Calculations on the transition state of the gas-phase ligand exchange Ru(C2H5)Cp(CO)2 + Al(CH3)3 → Ru(CH3)Cp(CO)2 + Al(C2H5)(CH3)2 (reaction step 2 of 2 on the singlet potential energy surface) with ωB97X-D3(BJ) yield a magnitude of the imaginary frequency of 34 cm-1, a Ru-Al distance (additional bond between the two reactants) of 2.62 Å, a Ru-Al Mayer bond order (additional bond between the two reactants) of 0.27 and a total Hirshfeld charge on the first reactant's atoms of 0.12 e.

Calculations on a Ga atom (with a share of the trapped electrons; neighbours O at 1.84, 1.96 and 2.04 Å; nearest metal In at 2.66 Å; 1.62 Å from the defect) at an O vacancy holding one H (charge -1; as H on metal; the missing O was bonded to 3 In and 1 Zn; nearest metals Ga at 1.6 Å, In at 1.7 Å, In at 2.4 Å, Zn at 3.0 Å and In at 3.6 Å) in amorphous InGaZnO_x (In/Ga/Zn molar ratio 2/1/1) with r2SCAN (remark: a learned potential made the glass; metals trap two of the electrons, and in HSE06 such forms are almost never as stable as charge +1) yield a gain of s electrons in the atom's sphere (relative to the same atom without the defect) of 0.13.

With RPBE//r2SCAN+rVV10, we obtain for Cl adsorbed on clean Mo(110), coverage 10.7 nm⁻² (0.84 nm² slab cell) (remark: r2SCAN+rVV10 missed its lab check on level shifts) a work function of 5.07 eV and a change in work function from the unmodified surface of 0.68 eV.

Calculations on a Cl atom (bonded to Al; one of 3 alike) of intact adsorbed AlCl3 on Si3N4(0001) (β phase, NH2: 6.0 nm⁻², NH: 6.0 nm⁻²) (adsorbate coverage of 0.67 per nm²) with PBEsol ΔSCF on r2SCAN+rVV10 geometries (remark: not checked against measurements) yield a core-level Cl 2p3/2 binding-energy shift (relative to Cl bonded to Al in gaseous AlCl3) of -3.24 eV.